compound  case  method  remark  initial-state contribution to the O 1s binding energy shift from the average over O atoms in the defect-free film [eV]  initial-state O 1s core-level binding energy shift relative to the same atom in the defect-free structure [eV]
amorphous InGaZnO4 (cooled at 270 K/ps)  O atom (bonded to 3 In and 1 Ga; 2.83 Å from the defect) at an O vacancy (charge 0; the missing O was bonded to 2 In and 1 Ga; nearest metals Ga at 1.6 Å, In at 1.7 Å, In at 2.5 Å, In at 3.5 Å and In at 3.5 Å)  DFT-r2SCAN  not checked against measurements; a learned potential made the glass; with the core hole its sign may differ  0.42  0.20